a-InGaZnO4 obtained at a quenching rate of 270 K ps⁻¹, O atom (bonded to 1 In and 2 Ga; to 2 In and 1 Ga without the defect; 3.05 Å from the defect) at interstitial H (charge -1; as H on metal; nearest metals In at 1.8 Å, Zn at 2.1 Å, In at 2.8 Å, Ga at 3.1 Å and Zn at 3.3 Å) by LAK on r²SCAN geometries (remark: such values missed their lab check; a learned potential made the glass; usually not the lowest form at this charge; includes a lasting rearrangement of the glass) → C_Q (e²qQ/h) of ¹⁷O 4.77 MHz